Calculated properties

rhombohedral Ag₂MnAuBr₆ (space group R3)
functional: r2SCAN+U+rVV10
net moment: 0.42 μB/atom

CuMn3O8 (space group R-3m)
functional: r2SCAN+U+rVV10
electrons per atom (filled shells, Cu 3d): 8.9
band centre from the Fermi level (filled shells, Cu 3d): -4.96 eV
electrons per atom (filled shells, Mn 3d): 4.8
band centre from the Fermi level (filled shells, Mn 3d): -3.85 eV
electrons per atom (filled shells, O 2p): 4.8
band centre from the Fermi level (filled shells, O 2p): -2.91 eV

HfCu2 (space group P6/mmm)
functional: r2SCAN meta-GGA
resistivity times mean free path along worst axis: 14.4 ×10⁻¹⁶ Ω m²

orthorhombic V₁₂MnSi₃ (space group Pmmm)
functional: r2SCAN meta-GGA
nearest neighbours (V–V): 2.25 Å
nearest neighbours (V–Mn): 2.59 Å
nearest neighbours (V–Si): 2.59 Å